Sr2Rh (311) (Fm-3m), slab thickness = 10.9 Å | hybrid DFT (HSE06) (remark: doubtful: it includes the strain energy of another functional's geometry) | surface formation energy: 0.5 J/m²
HfNb2MoC4 (010) (C2/m), slab thickness = 4.7 Å | DFT (PBEsol) | surface formation energy: 3.4 J/m²
CaCu3 (11-20) (R-3m), slab thickness = 8.2 Å | DFT (r2SCAN) | surface formation energy: 1.2 J/m²
NbNi2 (001) (I4/mmm), slab thickness = 11.7 Å | DFT (PBEsol) | surface formation energy: 2.7 J/m²
Co2GaAl (110) (Fm-3m), slab thickness = 6.0 Å | MACE-MPA-0 (machine-learned potential) | surface formation energy: 1.8 J/m²
NiAu2Sb6 (11-20) (P-31m), slab thickness = 10.2 Å | hybrid DFT (HSE06) (remark: doubtful: it includes the strain energy of another functional's geometry) | surface formation energy: 0.6 J/m²
TiMn2O6 (10-10) (P-31m), slab thickness = 4.1 Å | DFT (r2SCAN) (remark: not the ground state) | surface formation energy: 2.4 J/m²
TlCO2H (001) (Pnna), slab thickness = 8.7 Å | DFT (PBEsol) | surface formation energy: 0.2 J/m²
Ba4Sr4Ca5 (I4/m), (100) surface, 14.8 Å film | DFT (r2SCAN) | surface formation energy: 0.4 J/m²
MnB4 (Pnnm), (010) surface, 13.3 Å film | mBEEF (remark: doubtful: it includes the strain energy of another functional's geometry) | surface formation energy: 4.1 J/m²
Sr2ZnNBi (P21/m), (010) surface, 6.3 Å film | HISS (remark: doubtful: it includes the strain energy of another functional's geometry) | surface formation energy: 0.8 J/m²
YFeB (100) (P4/nmm), slab thickness = 5.3 Å | SevenNet-l3i5 (machine-learned potential) | surface formation energy: 1.7 J/m²
LaNiGeN (100) (P4/nmm), slab thickness = 7.6 Å | DFT-LDA (remark: doubtful: it includes the strain energy of another functional's geometry) | surface formation energy: 1.5 J/m²
Ca2CdAsSb (100) (Cmc2_1), slab thickness = 6.6 Å | DFT (PBEsol) | surface formation energy: 0.8 J/m²
SrAg3Ga (100) (I4mm), slab thickness = 7.0 Å | hybrid DFT (HSE06) (remark: doubtful: it includes the strain energy of another functional's geometry) | surface formation energy: 0.7 J/m²
AuInSb (110) (F-43m), slab thickness = 9.4 Å | PET-OMat-S (machine-learned potential) | surface formation energy: 0.3 J/m²
La8AuZn2 (110) (C2/m), slab thickness = 10.0 Å | DFT (PBEsol) | surface formation energy: 1.0 J/m²
MgNiO3 (R-3), (0001) surface, 18.0 Å film | r2SCAN+rVV10 | surface formation energy: 1.2 J/m²
CoNi2 (001) (I4_1/amd), slab thickness = 15.5 Å | DFT (r2SCAN) | surface formation energy: 2.5 J/m²
BaMg2AuSi (100) (I4mm), slab thickness = 6.8 Å | HSEsol (remark: doubtful: it includes the strain energy of another functional's geometry) | surface formation energy: 1.0 J/m²
Ti3Cu2Al4 (001) (C2/m), slab thickness = 13.5 Å | DFT (r2SCAN) | surface formation energy: 1.8 J/m²
CaAg3In (100) (I4mm), slab thickness = 6.2 Å | rev-vdW-DF2 (remark: doubtful: it includes the strain energy of another functional's geometry) | surface formation energy: 0.9 J/m²
Ba2SrAg (11-20) (R3m), slab thickness = 9.0 Å | DFT (r2SCAN) | surface formation energy: 0.4 J/m²
NiPbF6 (10-10) (R-3), slab thickness = 6.0 Å | SevenNet-0 (machine-learned potential) | surface formation energy: 0.4 J/m²